r2SCAN+rVV10 run on vacancy-compensated In-doped Pca2₁ HfO2, In on 6.25% of cation sites and vacancies on 1.56% of O sites, clamped to the polar phase's (111) plane at +2% biaxial strain, in its own lowest orientation, one quasi-random Hf30In2O63 cell finished: average AIM (Bader) charge of In = 1.99 e, average AIM (Bader) charge of Hf = 2.73 e, average AIM (Bader) charge of O = -1.36 e